{"compound": "Sn2NiCo", "space_group": "Pmm2", "system": "ε_[100] = +1.2%, uniaxial", "method": "MACE-MPA-0 (machine-learned potential)", "remark": "doubtful: it relaxed to a cell whose proportions differ from the given one's by over 8%", "atomic volume [Å³/atom]": 16.9}